Calculated properties

1. orthorhombic ZnGeN2 [Pna21]: WC calculated E_g 1.86 eV; vs experiment: band gap 3.4 eV (photoluminescence)
2. zinc-blende CdSe [F-43m], +2.25% uniaxial strain along [111], other dimensions held: DFT (PBEsol) directionally averaged hole effective mass (harmonic mean) 0.128 m₀, E_strain 3.340 meV atom⁻¹, uniaxial stress (+ tensile, − compressive) 1.839 GPa; vs experiment: unstrained CdSe (P63mc): hole mass 0.6 m_e (density-of-states)
3. orthorhombic FeGaIn [#47]: DFT (PBEsol) mass per unit volume 7.982 g/cm^3, ⟨d_NN⟩ 2.507 Å, unit-cell parameter a 2.793 Å, cell parameter along the b axis 4.015 Å, lattice parameter c 4.460 Å, average of the 10 shortest interatomic distances from the In site 2.811 Å
4. SnGe4SiN8 [Pm]: DFT (PBEsol) directionally averaged hole effective mass (harmonic mean) 1.375 m₀
5. tetragonal Cs2CdZnF6 [#123], P4/mmm-ordered, unlike-pair fraction 33%: r2SCAN meta-GGA calculated E_g 4.16 eV
6. tetragonal YAuZn2Ge [#107]: PBEsol+SOC density of states N(E) averaged over approximately E_F ± 0.2 eV 0.301 states/eV per atom
7. trigonal ordered Ga0.875Al0.125S [#156]: HSE06+D3(BJ) calculated minimum direct energy gap 2.787 eV, directionally averaged hole effective mass (harmonic mean) 0.507 m₀
8. monoclinic C4H4As8 [#14]: rVV10 (remark: without LO-TO splitting) highest phonon wavenumber at q = 0 (without LO–TO splitting) 3025 1/cm
9. In4GaP5 [I-4]: r2SCAN meta-GGA formation enthalpy -0.39 eV/atom
10. orthorhombic TiW2Al6 [#21], at 6 GPa: EAM (force field) mean atomic volume 16.3 Å³/atom
11. orthorhombic Pb3SnSeTe2S [#25], (001) biaxial strain, ε = -0.8%: HSE06 hybrid DFT (remark: doubtful: the cell may not be fully relaxed) mean atomic volume 30.4 Å³/atom
12. tetragonal CaTiNb2O8 [#119], in the CaZrNb2O8 lattice: DFT (PBEsol) calculated minimum direct energy gap 1.717 eV
13. orthorhombic MnFe14Co [#65], +1% strain applied along the [100] axis: PET-OMat-S (machine-learned potential) mean atomic volume 11.4 Å³/atom
14. BaHfSe3 [Amm2]: DFT (PBEsol) (remark: doubtful: the gap is so narrow that the bands may be inverted) directionally averaged hole effective mass (harmonic mean) 0.441 m₀
15. SrIn2SnO6 [R-3], -0.5% biaxial strain in the (0001) plane: HSE06 hybrid DFT calculated minimum direct energy gap 4.006 eV, E_strain 0.857 meV atom⁻¹, mean in-plane stress σ_∥ (positive = tensile) -1.572 GPa
16. NiSi2 [Fm-3m], +1.5% biaxial strain in the (001) plane: SevenNet-l3i5 (machine-learned potential) lowest optical phonon frequency at Γ (imaginary shown as negative) 256.9 1/cm
17. trigonal TiRe2S4Se2 [#156]: r²SCAN+rVV10 density of states N(E) averaged over approximately E_F ± 0.2 eV 0.541 states/eV per atom
18. tetragonal Nb4W [#87]: TM density of states N(E) averaged over approximately E_F ± 0.2 eV 1.185 states/eV per atom
19. Ti3VNi4 [P4/mmm]: DFT (PBEsol) mean atomic volume 12.7 Å³/atom
20. tetragonal K2HgTiSe4 [#121]: DFT (PBEsol) static dielectric constant ε_0 11.1
21. hexagonal hafnium ditelluride [#186], (0001) in-plane biaxial strain of +1.6%, no out-of-plane cell relaxation: r²SCAN+D3(BJ) E_strain 4.236 meV atom⁻¹, mean in-plane stress σ_∥ (positive = tensile) 1.440 GPa
22. tetragonal MgFePd6 [#123]: DFT-LDA (remark: doubtful: it includes the strain energy of another functional's geometry) formation enthalpy -0.26 eV/atom
23. trigonal Cd2Hg2STe3 [#156], (0001) biaxial strain, ε = -1%: PBE0-1/3+SOC mean atomic volume 31.9 Å³/atom
24. Sc2SnSe [Cmcm]: PET-MAD-S 1.6 (machine-learned potential) incompressibility 72 GPa
25. AgPt2CoAl4 [Cmmm]: r2SCAN meta-GGA calculated E_g 0.00 eV
26. monoclinic Hf2TeSeH2Br2 [#6]: rev-vdW-DF2 directionally averaged hole effective mass (harmonic mean) 0.685 m₀, median optical excitation energy 4.686 eV
27. HfTiAg [P4/nmm]: vdW-DF density of states N(E) averaged over approximately E_F ± 0.2 eV 1.048 states/eV per atom
28. rhombohedral BiAlO3: HSE06 hybrid DFT calculated E_g 4.21 eV
29. tetragonal WRu3CoSi5 [#99]: OFR2 (remark: doubtful: it includes the strain energy of another functional's geometry) formation enthalpy -0.37 eV/atom
30. tetragonal U2OsC2 [#139], (001) biaxial strain, ε = +2.4%: DFT (PBEsol) (remark: doubtful) spin polarization around the Fermi energy 13.48 %
31. AgCuPS4 [I-4], -1.5% biaxial strain in the (001) plane: MACE-MPA-0 (machine-learned potential) E_strain 0.629 meV atom⁻¹, mean in-plane stress σ_∥ (positive = tensile) -0.304 GPa
32. orthorhombic TiSn3O8 [#71], (001) biaxial strain, ε = -1%: MACE-MPA-0 (machine-learned potential) E_strain 3.587 meV atom⁻¹, mean in-plane stress σ_∥ (positive = tensile) -4.869 GPa